{"formula": "HfZr2S5Se", "sg": "P3m1, trigonal", "xc": "rev-vdW-DF2", "computed minimum direct band gap [eV]": 0.960}